First-principles data

Compound  Symmetry  System  Functional  Energy of formation [eV]
Li3FeN2  Ibam  neutral Li vacancy, site 8g at 0 0.24 0.25, Li-rich  r²SCAN  1.67